Simulation summary

[hybrid DFT (HSE06)] a-HfO2/a-InGaZn4O7 stack, O atom (bonded to 1 H at 0.96 Å, 2 Zn at 2.10 to 2.14 Å and 1 In at 2.28 Å; bonded to the added H; 2.5 Å into the amorphous InGaZn4O7 from the interface) at an O vacancy with added 2 H (charge +4; 1.0 Å into the amorphous InGaZn4O7 from the interface) in a stack (remark: one small model of the interface; includes a wider rearrangement of the stack; the passivant doesn't stay bonded at the defect): q_O (IAO, ground state) = -0.95 e
[hybrid DFT (HSE06)] SiO2 on Si0.75Ge0.25(001) strained to Si, O atom (bonded to 2 Si at 1.62 to 1.66 Å with an angle of 129°; 5.2 Å from the defect's centre; 0.8 Å into the amorphous SiO2 from the interface) at interstitial H (charge 0; spin moment 1 μB; 0.9 Å into the amorphous SiO2 from the interface) in a stack (remark: one small model of the interface; the alloy is an ordered stand-in): q_O (IAO, ground state) = -0.89 e
[hybrid DFT (HSE06)] HfO2/SiO2/Si0.75Ge0.25(001) (channel strained to Si), added O atom (bonded to 1 H at 0.96 Å and 1 Si at 1.64 Å with an angle of 119°; 0.4 Å into the amorphous SiO2 from the Si0.75Ge0.25/SiO2 interface at the channel's upper face) at a Si dangling bond (backed by one Ge, one O and one Si) with added OH (charge 0; 0.2 Å into the amorphous SiO2 from the Si0.75Ge0.25/SiO2 interface at the channel's upper face) in a stack (remark: one small model of the interface; the alloy is an ordered stand-in): q_O (IAO, ground state) = -0.83 e
[hybrid DFT (HSE06)] SiO2/Si(001) stack (structure 3), O atom (bonded to 2 Si at 1.61 to 1.62 Å with an angle of 155°; 4.1 Å from the defect's centre; 0.3 Å into the amorphous SiO2 from the interface) at a Si vacancy with added 3 H (charge 0; spin moment 1 μB; 3.3 Å into the Si from the interface) in a stack (remark: one small model of the interface): q_O (IAO, ground state) = -0.91 e
[hybrid DFT (HSE06)] a-HfO2/a-Al2O3 stack, O atom (bonded to 1 Al at 1.80 Å and 2 Hf at 2.08 to 2.24 Å; 2.4 Å from the defect's centre; 0.8 Å into the amorphous HfO2 from the interface) at interstitial H (charge -1; 0.2 Å into the amorphous HfO2 from the interface) in a stack (remark: one small model of the interface; includes a wider rearrangement of the stack): q_O (IAO, ground state) = -0.84 e
[hybrid DFT (HSE06)] a-HfO2/a-SiO2 stack, O atom (bonded to 3 Hf at 1.99 to 2.07 Å; 3.7 Å from the defect's centre; 3.3 Å into the amorphous HfO2 from the other interface) at an O vacancy (charge 0; 5.5 Å into the amorphous HfO2 from the interface) in a stack (remark: one small model of the interface): q_O (IAO, ground state) = -0.69 e
[hybrid DFT (HSE06)] o-Hf0.5Zr0.5O2(100)/a-Al2O3 heterostructure, O atom (bonded to 1 O at 1.22 Å, 1 Hf at 2.44 Å and 1 Zr at 2.63 Å; bonded to the added O; 0.2 Å into the amorphous Al2O3 from the interface) at interstitial O (charge +2; spin moment 2 μB; 0.6 Å into the amorphous Al2O3 from the interface) in a stack (remark: one small model of the interface; the alloy is an ordered stand-in; a lower structure may be missing): q_O (IAO, ground state) = -0.06 e
[hybrid DFT (HSE06)] HfO2/Si(001), O atom (bonded to 3 Hf at 2.08 to 2.12 Å; 3.1 Å from the defect's centre; 2.4 Å into the amorphous HfO2 from the interface) at a Si dangling bond (backed by three Si) with added F (charge 0; 0.1 Å into the amorphous HfO2 from the interface) in a stack (remark: one small model of the interface): q_O (IAO, ground state) = -0.80 e
[hybrid DFT (HSE06)] SiO2/GaN stack with interfaces on the polar GaN faces, O atom (bonded to 2 Si at 1.56 to 1.71 Å with an angle of 144°; 2.3 Å from the defect's centre; 4.7 Å into the amorphous SiO2 from the interface at the N face (000-1) of GaN) at an O vacancy (charge +2; 4.1 Å into the amorphous SiO2 from the interface at the N face (000-1) of GaN) in a stack (remark: one small model of the interface): q_O (IAO, ground state) = -0.86 e
[hybrid DFT (HSE06)] a-Al2O3/a-SiO2 stack, O atom (bonded to 1 H at 0.96 Å and 2 Al at 1.80 to 1.88 Å; bonded to the added H; 3.0 Å into the amorphous Al2O3 from the interface) at an O vacancy with added 2 H (charge +4; 2.4 Å into the amorphous Al2O3 from the interface) in a stack (remark: one small model of the interface; includes a wider rearrangement of the stack; an unsure alignment; atoms move off their sites; the passivant doesn't stay bonded at the defect): q_O (IAO, ground state) = -0.76 e
[HSE06 on HSE06+D3(BJ) geometries] a-HfO2-coated MoS2 monolayer, O atom (bonded to 3 Hf at 1.97 to 2.07 Å; 2.5 Å from the defect's centre; 6.5 Å into the amorphous HfO2 from the other interface) at an O vacancy (charge 0; 5.1 Å into the amorphous HfO2 from the interface) in a stack (remark: one small model of the interface): q_O (IAO, ground state) = -0.71 e
[hybrid DFT (HSE06)] o-Hf0.5Zr0.5O2(100)/a-SiO2 heterostructure, O atom (bonded to 1 Zr at 1.93 Å and 1 Hf at 1.94 Å with an angle of 126°; 2.5 Å from the defect's centre; 0.5 Å into the orthorhombic Hf0.5Zr0.5O2 from the interface) at an O vacancy (charge 0; 3.0 Å into the orthorhombic Hf0.5Zr0.5O2 from the interface) in a stack (remark: one small model of the interface; the alloy is an ordered stand-in): q_O (IAO, ground state) = -0.69 e
[hybrid DFT (HSE06)] a-Al2O3 on bixbyite-type In2O3(001), O atom (bonded to 4 Al at 1.85 to 2.11 Å; 4.6 Å from the defect's centre; 5.1 Å into the amorphous Al2O3 from the interface) at an O vacancy (charge 0; 1.9 Å into the amorphous Al2O3 from the interface) in a stack (remark: one small model of the interface): q_O (IAO, ground state) = -0.86 e
[hybrid DFT (HSE06)] SiO2 on Si3N4, O atom (bonded to 2 Si at 1.61 Å with an angle of 150°; 4.3 Å from the defect's centre; 3.8 Å into the amorphous SiO2 from the interface) at a Si dangling bond (backed by two N and one O) with added O (charge 0; spin moment 1 μB; at the interface) in a stack (remark: one small model of the interface; a lower structure may be missing): q_O (IAO, ground state) = -0.91 e
[hybrid DFT (HSE06)] Al2O3 film on a cation-terminated (001) In0.5Ga0.5As substrate, O atom (bonded to 2 Al at 1.71 to 2.11 Å and 1 Ga at 1.88 Å; 1.4 Å from the defect's centre; 0.8 Å into the amorphous Al2O3 from the interface) at an O vacancy (charge 0; at the interface) in a stack (remark: one small model of the interface; the alloy is an ordered stand-in; includes a wider rearrangement of the stack; its carriers may lie in a trap of the stack's own; atoms move off their sites): q_O (IAO, ground state) = -0.86 e
[hybrid DFT (HSE06)] ZrO2/SiO2 (IL)/Si(001), O atom (bonded to 2 Si at 1.67 to 1.68 Å with an angle of 168°; 1.7 Å from the defect's centre; 2.5 Å into the amorphous SiO2 from the Si/SiO2 interface at the channel's upper face) at interstitial H (charge +1; 1.0 Å into the amorphous SiO2 from the Si/SiO2 interface at the channel's upper face) in a stack (remark: one small model of the interface): q_O (IAO, ground state) = -0.91 e
[hybrid DFT (HSE06)] a-HfO2/a-In2O3 stack, O atom (bonded to 3 Hf at 2.15 to 2.60 Å and 1 In at 2.18 Å; 2.3 Å from the defect's centre; 0.4 Å into the amorphous HfO2 from the interface) at an O vacancy (charge +2; at the interface) in a stack (remark: one small model of the interface; includes a wider rearrangement of the stack): q_O (IAO, ground state) = -0.82 e
[hybrid DFT (HSE06)] Al2O3/Si(001), O atom (bonded to 2 Si at 1.65 to 1.67 Å with an angle of 146°; 2.0 Å from the defect's centre; 0.1 Å into the Si from the interface) at a Si dangling bond (backed by two Si and one O) with added F (charge 0; 0.2 Å into the Si from the interface) in a stack (remark: one small model of the interface): q_O (IAO, ground state) = -0.88 e
[hybrid DFT (HSE06)] Al2O3-covered GaN(0001), added O atom (bonded to 4 Ga at 1.98 to 2.11 Å; 1.5 Å into the GaN from the interface at the Ga face (0001) of GaN) at an N vacancy with added O (charge +1; 1.5 Å into the GaN from the interface at the Ga face (0001) of GaN) in a stack (remark: one small model of the interface; the glass has partly ordered): q_O (IAO, ground state) = -0.70 e